Calculated properties

tetragonal HfO2 (P42/nmc) with cation sites 3.12% occupied by Ca and O sites 1.56% vacant for compensation and 1.56% vacant uncompensated, cell and ions relaxed to zero stress, single Hf31CaO62 SQS cell; r2SCAN+rVV10 (remark: the tetragonal cell is distorted, and is tetragonal only on average); mean Born effective charge of Ca 2.54 e; mean Born effective charge of Hf 5.15 e; mean Born effective charge of O -2.62 e